formula	case	method	remark	CBM weight on Se [%]	spin splitting at the bottom of the conduction band (E_minority − E_majority) [eV]
AlN (space group P63mc) with 1.39% Se occupancy of the N sites (6.7×10²⁰ Se atoms per cm³)	neutral dopant array, unrelaxed cell (undoped r2SCAN lattice), site symmetry m, SOC off	r²SCAN	not checked against measurements	0.5	-0.138